Calculated properties

Compound, System, Functional, Remark, Result
clean Ti(0001), "O atom (in C4MoO4; bonded to C) of reacted Mo(CO)6 (split into C4MoO4 (on Ti), C (on Ti), O (on Ti) and CO (on Ti)), coverage 0.84 per nm²", r2SCAN+rVV10, other products may be lower, interatomic distance between bonded O and C atoms 1.15 Å; vertical distance above the highest heavy atom of the adsorbate-free surface 4.2 Å
"hydroxylated m-HfO2(-111) with 2.3 terminal OH, 2.3 bridging OH and 2.3 H2O per nm²", "O atom (in C4H10AlO; bonded to C and Al, and to Hf of the surface) of the adsorbed product of the step O-H* + AlMe2(OiPr) → O-AlMe(OiPr)* + CH4, coverage 0.76 per nm²", r2SCAN+rVV10, the product may have lower forms, interatomic distance between bonded O and C atoms 1.44 Å; interatomic distance between bonded O and Al atoms 1.80 Å; r(O_ads–Hf_surf) 2.29 Å; vertical distance above the highest heavy atom of the adsorbate-free surface 0.3 Å
clean Ta(110), "O atom (in CO; bonded to C, and to 2 Ta of the surface) of the adsorbed product of the step Mo(CO)6 → Mo(CO)5* + CO*, coverage 0.81 per nm²", r2SCAN+rVV10, the product may have lower forms, interatomic distance between bonded O and C atoms 1.36 Å; shortest adsorbate–surface O–Ta distance 2.16 Å; longest adsorbate–surface O–Ta bond 2.19 Å; vertical distance above the highest heavy atom of the adsorbate-free surface 1.6 Å
clean Co(0001), "O atom (bonded to C; one of 3 alike) of intact adsorbed W(CO)6, coverage 1.19 per nm²", r2SCAN+rVV10, "at best metastable, as a reacted form is lower", interatomic distance between bonded O and C atoms 1.14 Å; vertical distance above the highest heavy atom of the adsorbate-free surface 4.3 Å
clean (001) face of TiSi2 in the C54 structure, "O atom (in C6MoO5; bonded to C; one of 4 alike) of reacted Mo(CO)6 (split into C6MoO5 (on Si and Ti) and O (on Si and Ti)), coverage 0.64 per nm²", r2SCAN+rVV10, "the thin slab distorts; the surface is metastable, as it has a lower form; other products may be lower", interatomic distance between bonded O and C atoms 1.15 Å; vertical distance above the highest heavy atom of the adsorbate-free surface 3.2 Å